DFT results

When rhombohedral ordered Na₀.₅Li₀.₅TaO₃ [R3, rhombohedral] is calculated with DFT (PBE) (remark: doubtful), the conduction-band effective mass is 0.87 m_e. We ran AM05 on rhombohedral NaBiSSe [R3m, rhombohedral] and found that its conduction-band effective mass is 0.20 m_e. When monoclinic ordered In₀.₂Ga₀.₄Al₀.₄As [Cm, monoclinic] is calculated with LAK, the conduction-band effective mass is 0.09 m_e. We ran DFT-LDA on orthorhombic ordered GaP₀.₈As₀.₂ [Imm2, orthorhombic] and found that its conduction-band effective mass is 0.07 m_e. When rhombohedral Bi₂Te₂S [R3m, rhombohedral] is calculated with DFT-LDA, the conduction-band effective mass is 0.11 m_e. When monoclinic Bi₃SbS₂Se₄ [Cm, monoclinic] is calculated with optB88-vdW (remark: doubtful: the gap is so narrow that the bands may be inverted), the conduction-band effective mass is 0.13 m_e. We ran DFT-LDA on triclinic TiBrCl₃ [P1, triclinic] (remark: doubtful) and found that its conduction-band effective mass is 3.23 m_e. When trigonal ordered Sn₀.₂₅Ge₀.₂₅Si₀.₅O₂ [P3, trigonal] is calculated with DFT (r2SCAN), the conduction-band effective mass is 0.59 m_e.